Calculated properties

When TaTi$_3$Ge$_2$ (I4mm, no. 107) is calculated with LDA, the density of states within about 0.2 eV of the Fermi level is 0.720 states/eV per atom.
We ran SevenNet-l3i5 (machine-learned potential) on CaHfO$_3$ (R$\bar{3}$, no. 148) and found that its formation energy is -3.39 eV/atom. As measured, CaHfO3 (Pnma) has a formation enthalpy of -425.1 kcal/mol, or -3.687 eV/atom (298 K).
We ran PET-OMAD-S (machine-learned potential) on Mg$_3$CdS$_4$ (P$\bar{4}$3m, no. 215) (-1.5% strain applied along the [001] axis) and found that its energy relative to the unstrained cell is 0.416 meV/atom and its uniaxial stress, positive in tension is -0.380 GPa.
When PdAgO2 (Pmmm) (-2% biaxial strain in the (001) plane) is calculated with MACE-MPA-0 (machine-learned potential), the lowest optical phonon at the zone centre (negative if imaginary) is 98.26 cm⁻¹.
When α-Bi$_2$SeO$_5$ (under biaxial strain of +1.6% in the (100) plane, other dimensions fixed) is calculated with HSE06+D3(BJ), the calculated band gap is 4.07 eV.
When Y$_2$Au$_3$Zn (R$\bar{3}$m, no. 166) is calculated with GGA-PBEsol, the volume is 19.8 Å³/atom.
We ran vdW-DF3-opt2 on VRh (P2/m, no. 10) (under biaxial strain of +2% in the (001) plane, other dimensions fixed) and found that its density of states within about 0.2 eV of the Fermi level is 0.798 states/eV per atom, its energy relative to the unstrained cell is 17.99 meV/atom and its mean in-plane stress, positive in tension is 10.19 GPa.
We ran GGA-PBEsol on CaCu$_3$B (P4mm, no. 99) and found that its calculated band gap is 0.00 eV.
When BaY2Si6 (R-3m) is calculated with r²SCAN (remark: doubtful), the density of states within about 0.2 eV of the Fermi level is 0.499 states/eV per atom.
When ZnHfF$_6$ (R$\bar{3}$, no. 148) (using the ZnTiF$_6$ cell parameters) is calculated with TASK, the calculated band gap is 8.16 eV.
We ran PET-MAD-S 1.6 (machine-learned potential) on Ca$_2$Li$_3$ (P$\bar{3}$m1, no. 164) and found that its formation energy is 0.10 eV/atom.
When CuSnAsTe (R3m, no. 160) is calculated with r2SCAN+SOC, the volume is 27.2 Å³/atom.
We ran r²SCAN on Zn3S2Se (P63mc) and found that its lattice constant a is 3.870 Å, its lattice constant c is 19.07 Å, its density is 4.554 g/cm³ and its mean distance to the nearest neighbour is 2.353 Å.
We ran GGA-PBEsol on HfVAl$_2$ (P4/mmm, no. 123) and found that its bulk modulus is 130 GPa.
When AgBC$_4$N$_4$ (P$\bar{4}$3m, no. 215) (-3% strain applied along the [001] axis) is calculated with r²SCAN, the lowest optical phonon at the zone centre (negative if imaginary) is 35.15 cm⁻¹, the mean electronic relative permittivity is 2.440, the long-wavelength refractive index (mean over directions) is 1.562 and the birefringence (extraordinary less ordinary index) is -0.018.
When CrPb2 (P6222) is calculated with r2SCAN+rVV10 (remark: not the ground state), the density of states within about 0.2 eV of the Fermi level is 0.508 states/eV per atom, the spin polarisation near the Fermi level is 9.86 % and the largest spin moment on one atom is 4.254 μB.
We ran GGA-PBEsol on Cd3ZnS3Te (Pm) (-0.5% biaxial strain in the (010) plane) and found that its energy relative to the unstrained cell is 0.336 meV/atom and its mean in-plane stress, positive in tension is -0.423 GPa.
When WAlS$_4$ (Cmmm, no. 65) is calculated with HISS, the volume is 18.8 Å³/atom.
We ran HSE on ZrFe$_4$Pd (F$\bar{4}$3m, no. 216) and found that its formation energy is -0.18 eV/atom.
When MoIr$_2$ (Cmcm, no. 63) is calculated with optB88-vdW, the formation energy is -0.32 eV/atom.
We ran rVV10 on GeSb$_2$Se$_4$ (R$\bar{3}$m, no. 166) (-1.5% strain applied along the [0001] axis) and found that its volume is 26.7 Å³/atom.
When half-Heusler MgPtSb (F-43m) is calculated with PET-OMAD-S (machine-learned potential), the longitudinal speed of sound in a polycrystal is 3.928 km/s, the transverse speed of sound in a polycrystal is 1.945 km/s and the elastic Debye temperature is 237.1 K.
We ran BEEF-vdW on SnTiTe$_4$ (P2/m, no. 10) (1.5 GPa) and found that its volume is 30.3 Å³/atom.
When Pb$_2$Cd$_2$SSe$_3$ (R3m, no. 160) is calculated with HSE, the calculated smallest direct gap is 1.204 eV.